Calculated properties

| Formula | Space group | Method | Result |
|---|---|---|---|
| K8As2O | P-1 | r2SCAN+rVV10 | nearest neighbours (K–O) 2.55 Å; nearest neighbours (K–As) 3.32 Å |
| Cu3IrSr | Cmcm | DFT-r2SCAN | nearest neighbours (Cu–Cu) 2.43 Å; nearest neighbours (Ir–Ir) 2.49 Å; nearest neighbours (Sr–Cu) 3.03 Å |
| In2Ca5As | I4/mcm | DFT-r2SCAN | nearest neighbours (In–In) 2.85 Å; nearest neighbours (Ca–In) 3.09 Å; nearest neighbours (Ca–As) 3.29 Å |
| Bi2Pb2Te4S | P-3m1 | r2SCAN+rVV10 | nearest neighbours (Pb–S) 3.01 Å; nearest neighbours (Bi–Te) 3.05 Å; nearest neighbours (Pb–Te) 3.21 Å |
| GaNiPt2 | P4/mmm | DFT-r2SCAN | nearest neighbours (Pt–Ga) 2.66 Å; nearest neighbours (Pt–Ni) 2.66 Å |
| Ag2PtBa5O | Cmc21 | DFT-r2SCAN | nearest neighbours (Ba–O) 2.39 Å; nearest neighbours (Ba–Pt) 3.04 Å; nearest neighbours (Ba–Ag) 3.45 Å |
| Fe4YSi2 | Pnnm | DFT-r2SCAN | nearest neighbours (Fe–Si) 2.36 Å; nearest neighbours (Fe–Fe) 2.41 Å; nearest neighbours (Y–Si) 2.89 Å |
| CsPTeSe3 | C2/m | r2SCAN+rVV10 | nearest neighbours (P–Se) 2.13 Å; nearest neighbours (Te–Se) 2.79 Å; nearest neighbours (Cs–Se) 3.69 Å |
| copper(II) tetrachloroaluminate | P21/c | r2SCAN+U+rVV10 | nearest neighbours (Al–Cl) 2.09 Å; nearest neighbours (Cu–Cl) 2.31 Å |
| Co9GdSi4 | I4/mcm | DFT-r2SCAN | nearest neighbours (Co–Co) 2.25 Å; nearest neighbours (Co–Si) 2.29 Å; nearest neighbours (Gd–Co) 3.11 Å |
| Sc3Pt2Sn3 | P-62m | DFT-r2SCAN | nearest neighbours (Sc–Pt) 2.83 Å; nearest neighbours (Pt–Sn) 2.86 Å |
| AlMnV4 | C2/m | DFT-r2SCAN | nearest neighbours (V–V) 2.50 Å; nearest neighbours (V–Mn) 2.52 Å; nearest neighbours (Mn–Al) 2.61 Å |
| RhF5 | C2/c | r2SCAN+rVV10 | nearest neighbours (Rh–F) 1.83 Å |
| Ti5NbGa4 | P4/mmm | DFT-r2SCAN | nearest neighbours (Ti–Ga) 2.74 Å; nearest neighbours (Ti–Nb) 2.82 Å |
| CeV2Al20 | Fd-3m | DFT-r2SCAN | nearest neighbours (V–Al) 2.56 Å; nearest neighbours (Al–Al) 2.70 Å; nearest neighbours (Ce–Al) 3.12 Å |
| NbRhAs2 | Pnma | DFT-r2SCAN | nearest neighbours (Rh–As) 2.44 Å; nearest neighbours (Nb–As) 2.63 Å |
| Ni5P6O22 | P21/c | r2SCAN+U | nearest neighbours (P–O) 1.49 Å; nearest neighbours (Ni–O) 1.90 Å |
| C11H8FeN4O7 | P-1 | r2SCAN+rVV10 | nearest neighbours (O–H) 0.97 Å; nearest neighbours (C–N) 1.16 Å; nearest neighbours (C–O) 1.23 Å; nearest neighbours (C–C) 1.39 Å; nearest neighbours (Fe–N) 2.02 Å |
| Au2Ca2SbP | P3m1 | DFT-r2SCAN | nearest neighbours (Au–P) 2.59 Å; nearest neighbours (Au–Sb) 2.61 Å; nearest neighbours (Ca–Au) 3.17 Å; nearest neighbours (Ca–P) 3.18 Å |
| CdK2Br4 | P21 | r2SCAN+rVV10 | nearest neighbours (Cd–Br) 2.59 Å; nearest neighbours (K–Br) 3.27 Å |
| In7Ag2Sr3 | R-3m | DFT-r2SCAN | nearest neighbours (Ag–In) 2.86 Å; nearest neighbours (In–In) 3.03 Å; nearest neighbours (Sr–Ag) 3.59 Å; nearest neighbours (Sr–In) 3.60 Å |
| ZnPtPd3 | C2/c | DFT-r2SCAN | nearest neighbours (Pd–Zn) 2.72 Å; nearest neighbours (Pd–Pd) 2.73 Å; nearest neighbours (Pd–Pt) 2.73 Å |
| Sn2InCeBr8 | P2/m | r2SCAN+U | nearest neighbours (Sn–Br) 2.89 Å; nearest neighbours (Ce–Br) 2.93 Å; nearest neighbours (In–Br) 3.20 Å |
| Ga3V2Ti | Cmmm | DFT-r2SCAN | nearest neighbours (V–V) 2.63 Å; nearest neighbours (V–Ga) 2.69 Å; nearest neighbours (Ga–Ga) 2.73 Å; nearest neighbours (Ti–Ga) 2.74 Å |
| (NH4)2Fe3(P2O7)2·2H2O | P21/c | r2SCAN+U+rVV10 | nearest neighbours (H–O) 0.98 Å; nearest neighbours (N–H) 1.02 Å; nearest neighbours (P–O) 1.51 Å; nearest neighbours (Fe–O) 2.07 Å |
| AlMg3Y4 | R-3m | DFT-r2SCAN | nearest neighbours (Y–Al) 3.16 Å; nearest neighbours (Y–Mg) 3.19 Å |
| potassium tetrachlorogallate | Pnna | r2SCAN+rVV10 | nearest neighbours (Ga–Cl) 2.19 Å; nearest neighbours (K–Cl) 3.18 Å |
| K2NiRhF6 | I4/mmm | r2SCAN+U | nearest neighbours (Ni–F) 1.96 Å; nearest neighbours (Rh–F) 2.04 Å; nearest neighbours (K–F) 2.87 Å |
| TlCuSbBr6 | C2 | r2SCAN+U+rVV10 | nearest neighbours (Cu–Br) 2.44 Å; nearest neighbours (Sb–Br) 2.68 Å; nearest neighbours (Tl–Br) 3.18 Å |
| Cu2AgSiF8 | P-1 | DFT-r2SCAN | nearest neighbours (Si–F) 1.69 Å; nearest neighbours (Cu–F) 1.97 Å; nearest neighbours (Ag–F) 2.39 Å |
| V3RuIr2 | P4/mmm | DFT-r2SCAN | nearest neighbours (V–Ru) 2.60 Å; nearest neighbours (V–Ir) 2.64 Å |
| GaTi3C | Pmmm | DFT-r2SCAN | nearest neighbours (Ti–C) 2.05 Å; nearest neighbours (Ti–Ga) 2.87 Å |